Computed values

When RuSi (space group No. 221) (0.2 atomic percent excess silicon) is calculated with RPBE + transition-state theory with r²SCAN vibrations (remark: the same calculation in r2SCAN missed its lab check on diffusion in compounds; a lower path may exist), the local Arrhenius slope −k$_B$ ∂ln D/∂(1/T) at 300 °C for net-transport, non-tracer D of whole formula units is 3.70 eV, the common logarithm of the net-transport formula-unit diffusivity (not a tracer diffusivity) in cm²/s at 100 °C is -48.7, the common logarithm of the net-transport formula-unit diffusivity (not a tracer diffusivity) in cm²/s at 300 °C is -31.3 and the common logarithm of the net-transport formula-unit diffusivity (not a tracer diffusivity) in cm²/s at 400 °C is -26.4.
We ran PBEsol + transition-state theory with r²SCAN vibrations on W$_5$Si$_3$ (space group No. 140) (at stoichiometry) (remark: the same calculation in r2SCAN missed its lab check on diffusion in compounds; leaves out a mechanism that could be faster; a lower path may exist) and found that its E$_a$ of the formula-unit net-transport diffusivity (not tracer) at 300 °C, ∥ c is 3.38 eV, its log10 of the mass-transport (not tracer) diffusion coefficient of whole formula units in cm²/s at 100 °C along the c axis is -46.6, its log10 of the mass-transport (not tracer) diffusion coefficient of whole formula units in cm²/s at 300 °C along the c axis is -30.7 and its log10 of the mass-transport (not tracer) diffusion coefficient of whole formula units in cm²/s at 400 °C along the c axis is -26.3.